## TiMoC2 (R-3m, #166), neutral V_{Mo}, supercell size: 28 atoms, reference: pure elements
r2SCAN results
defect formation energy: 4.03 eV

## chalcopyrite MgSiAs2 (110), 4.2 Å thick
r2SCAN results
average nearest-neighbor distance ⟨d_NN⟩: 2.329 angstrom
z_max − z_min of the slab's atomic positions: 3.164 angstrom
minimum atomic pair distance r_min: 2.235 angstrom

## ordered Cs0.5K0.5Br (P4/mmm, #123)
PBE results
average high-frequency dielectric constant: 2.871
mean long-wavelength refractive index: 1.694
birefringence (n_e − n_o): 0.004

## zinc-blende GaAs (110), 4.1 Å thick
PBEsol results
remark: doubtful: it includes the strain energy of another functional's geometry
E_surf: 0.58 J/m^2
experimental value: surface energy = 0.86 J/m² (zinc-blende, (110) face)

## AlN (110) (Fm-3m, #225), 5.7 Å thick
PBEsol results
IP: 4.66 eV
experimental value: AlN (P63mc): ionisation energy = 9.5 eV (air-exposed epitaxial film, unchanged after sputter and anneal, synchrotron ARUPS)

## AgInCr4Se8 (F-43m, #216), neutral V_{Se} (next to 3 Cr and 1 In), supercell size: 28 atoms, reference: pure elements
PBEsol results
defect formation energy: 2.25 eV

## HfTi2NbN4 (C2/m, #12)
r2SCAN results
DOS within ~0.4 eV of E_F: 0.384 states/eV per atom

## In3PAsSb (11-20) (P3m1, #156), 8.7 Å thick
PBEsol results
IP: 4.87 eV